DFT results

We ran PBE, from the optical spectrum on ScZnGe in Pnma (wavelength: 633, thickness: 10) and found that its plasma frequency ωp of the free electrons is 3.08 eV. When HfSb in Cmcm is calculated with r2SCAN, from the optical spectrum, the plasma frequency ωp of the free electrons is 2.28 eV. We ran PBEsol, from the optical spectrum on MgCu2Al in Fm-3m (wavelength: 250, thickness: 10) and found that its plasma frequency ωp of the free electrons is 7.74 eV. When SnAuSb in P2₁3 is calculated with r2SCAN, from the optical spectrum, the plasma frequency ωp of the free electrons is 3.11 eV. When SnIn₄ in P3m1 is calculated with r2SCAN+rVV10, from the optical spectrum, the plasma frequency ωp of the free electrons is 8.82 eV. When AlAuSi in F4̄3m is calculated with r2SCAN+rVV10, from the optical spectrum, the plasma frequency ωp of the free electrons is 4.91 eV. We ran r2SCAN, from the optical spectrum on In₂BaP in P4/nmm (wavelength: 633, thickness: 10) and found that its plasma frequency ωp of the free electrons is 3.79 eV. When Y₂GeTe₇ in Cmmm is calculated with r2SCAN+D4, from the optical spectrum, the plasma frequency ωp of the free electrons is 5.27 eV. When Nb₃Hf₂ in I4/mmm (wavelength: 633, thickness: 10) is calculated with PBE, from the optical spectrum, the plasma frequency ωp of the free electrons is 5.95 eV. When TaSn₂S₂ in R3m is calculated with r2SCAN, from the optical spectrum, the plasma frequency ωp of the free electrons is 5.48 eV. When BaI₂F in P4/nmm is calculated with r2SCAN, from the optical spectrum, the plasma frequency ωp of the free electrons is 4.00 eV. We ran r2SCAN+rVV10, from the optical spectrum on MgPd2In2 in P-3m1 and found that its plasma frequency ωp of the free electrons is 6.62 eV.